Simulation summary

1. N₂ adsorbed on the β-Si₃N₄(0001) surface bearing 6.0 F and 6.0 NH groups per nm², molecularly adsorbed at 0.67 per nm²: rev-vdW-DF2//r2SCAN+rVV10 (remark: not checked against measurements) adsorption energy (negative if bound) -0.14 eV
2. Sb(SiMe3)3 adsorbed on α-cristobalite SiO2(101) with 4.9 single silanols per nm², molecularly adsorbed at 0.61 per nm²: RPBE-D3//r2SCAN+rVV10 (remark: the same calculation in r2SCAN+rVV10 missed its lab check) adsorption energy (negative if bound) -0.87 eV
3. SnCl4 adsorbed on Ir(111), with a quarter layer of O in fcc hollows (2×2), coverage 0.98 per nm², intact: vdW-DF2 (remark: not checked against measurements; at best metastable, as a reacted form is lower in r2SCAN+rVV10) adsorption energy (negative if bound) -1.66 eV
4. CF₂/GaN(10-10), clean surface, molecularly adsorbed at 1.01 per nm²: HSE06-D3//r2SCAN+rVV10 (remark: not checked against measurements; a bond of the surface opens) adsorption energy (negative if bound) -2.64 eV
5. Cl-precovered Mo(110) (8.9 Cl per nm²) with adsorbed BH₃, cell cross-section 1.12 nm^2: rev-vdW-DF2 (remark: this method missed its lab check on clean surfaces; the layer rearranges into a higher form than its reference, and a lower one may exist) adsorption energy E_ads (negative = bound) -1.22 eV, adsorption energy penalty vs. the clean surface (positive = weaker binding) 1.75 eV
6. H2O adsorbed on fluorinated monoclinic ZrO2(-111), with 18.0 F per nm², coverage 0.75 per nm², intact: RPA+rSE@PBEsol//r2SCAN+rVV10 (remark: not checked against measurements; the surface is metastable, as it has a lower form; a bond of the surface opens) adsorption energy (negative if bound) -1.04 eV
7. aniline adsorbed on bare Si(100), with buckled dimers (p(2×2)), coverage 0.85 per nm², intact: RPBE-D3//r2SCAN+rVV10 (remark: the same calculation in r2SCAN+rVV10 missed its lab check) adsorption energy (negative if bound) -1.44 eV
8. RuO₄ adsorbate on Ru(0001): rev-vdW-DF2 (remark: this method missed its lab check; some starts fell apart, so it may be short-lived) adsorption energy E_ads (negative = bound) -4.70 eV, E_form (ref. Ru(s), H₂O(g), H₂(g)) 1.71 eV
9. SiCl3N(CH3)2 adsorbed on Si-terminated NiSi2(111): RPBE//rev-vdW-DF2 (remark: the same calculation in rev-vdW-DF2 missed its lab check) adsorption energy E_ads (negative = bound) 0.34 eV, formation energy with respect to gaseous CH₄, NH₃, SiH₄, HCl and H₂ 0.15 eV
10. HCHO adsorbed on bare TiN(100), coverage 0.86 per nm², intact: RPBE (remark: the same calculation in r2SCAN+rVV10 missed its lab check) adsorption energy (negative if bound) -0.69 eV
11. SiMe3(OMe) adsorbed on bare α-Al2O3(0001), coverage 0.73 per nm², intact: rev-vdW-DF2//r2SCAN+rVV10 (remark: not checked against measurements; at best metastable, as a reacted form is lower in r2SCAN+rVV10) adsorption energy (negative if bound) -1.80 eV
12. C6H5NH2 adsorbed on bare Rh(111), molecularly adsorbed at 1.01 per nm²: vdW-DF2 (remark: the same calculation in r2SCAN+rVV10 missed its lab check) adsorption energy (negative if bound) -1.01 eV
13. CoCp(CO)2 adsorbed on hydroxylated monoclinic HfO2(-111), with 2.3 terminal OH and 2.3 bridging OH per nm², coverage 0.76 per nm², intact: ωB97M-V//r2SCAN+rVV10 (remark: not checked against measurements; a bond of the surface opens) adsorption energy (negative if bound) -0.99 eV
14. N2 adsorbed on Si-terminated C54-TiSi2(111): RPBE//rev-vdW-DF2 (remark: the same calculation in rev-vdW-DF2 missed its lab check) adsorption energy E_ads (negative = bound) 0.09 eV, formation energy relative to NH₃(g) and H₂(g) 1.70 eV
15. AlN(0001) with NH₂ on three of every four top Al atoms and NH₃ on the fourth, with adsorbed C₂H₄, molecularly adsorbed at 1.00 per nm²: ωB97M-V//r2SCAN+rVV10 (remark: not checked against measurements; the slab has an unscreened polarization field) adsorption energy (negative if bound) -0.23 eV
16. MoCl₅ adsorbed on the clean anatase TiO₂(101) surface, molecularly adsorbed at 0.86 per nm²: ωB97M-V//r2SCAN+rVV10 (remark: not checked against measurements) adsorption energy (negative if bound) -2.20 eV
17. atomic H adsorbed on bare diamond(100), with symmetric dimers (2×1), coverage of 0.99 × 10¹⁴ cm⁻²: ωB97M-V//r2SCAN+rVV10 (remark: the same calculation in r2SCAN+rVV10 missed its lab check) adsorption energy (negative if bound) -3.90 eV, adsorption energy using one-half the total energy of free H₂ as the zero -1.54 eV
18. Co(CO)₃(NO)/RuAl(110), clean surface, molecularly adsorbed at 1.00 per nm²: rev-vdW-DF2 (remark: the same calculation in r2SCAN+rVV10 missed its lab check; at best metastable, as a reacted form is lower in r2SCAN+rVV10) adsorption energy (negative if bound) -3.53 eV
19. adsorbed SiI₄ on the Ni-terminated (100) surface of δ-Ni₂Si (axis convention b < a < c): r2SCAN+rVV10//rev-vdW-DF2 (remark: the same calculation in rev-vdW-DF2 missed its lab check; some starts fell apart, so it may be short-lived) adsorption energy E_ads (negative = bound) -2.15 eV, formation energy w.r.t. HI(g) + SiH₄(g) + H₂(g) -4.91 eV
20. 2,2,6,6-tetramethyl-3,5-heptanedione (enol) adsorbed on W(110), with half a layer of O in threefold hollows (2×1), molecularly adsorbed at 0.59 per nm²: rev-vdW-DF2 (remark: not checked against measurements) adsorption energy (negative if bound) -0.95 eV
21. GaMe3 adsorbed on amorphous InGaZnO4 with 6.9 OH per nm², molecularly adsorbed at 0.86 per nm²: RPBE-D3//r2SCAN+rVV10 (remark: not checked against measurements; one small patch, and a learned potential made the glass; the surface is metastable, as it has a lower form; at best metastable, as a reacted form is lower in r2SCAN+rVV10) adsorption energy (negative if bound) -0.96 eV
22. NiF2 adsorbed on Ni/Si-terminated NiSi(111): RPBE//rev-vdW-DF2 (remark: the same calculation in rev-vdW-DF2 missed its lab check; some starts fell apart, so it may be short-lived) adsorption energy E_ads (negative = bound) -3.44 eV, E_form (ref. Ni(s), HF(g), H₂(g)) -1.39 eV
23. ScCp3 adsorbed on Sc/Si-terminated ScSi(010) (axes c < a < b): optB88-vdW//rev-vdW-DF2 (remark: the same calculation in rev-vdW-DF2 missed its lab check) adsorption energy E_ads (negative = bound) -1.71 eV, E_form (ref. Sc(s), CH₄(g), H₂(g)) 12.79 eV
24. ZnEt2 adsorbed on fluorinated β-Ga2O3(010), with 2.9 terminal F and 8.7 bridging F per nm², molecularly adsorbed at 0.73 per nm²: rev-vdW-DF2//r2SCAN+rVV10 (remark: not checked against measurements; the surface is metastable, as it has a lower form; at best metastable, as a reacted form is lower in r2SCAN+rVV10; a bond of the surface opens) adsorption energy (negative if bound) -1.02 eV
25. CoCl₂ on the mixed aluminum/cobalt-terminated CoAl (110) surface: rev-vdW-DF2 (remark: this method missed its lab check) adsorption energy E_ads (negative = bound) -3.05 eV, E_form (ref. Co(s), HCl(g), H₂(g)) -1.55 eV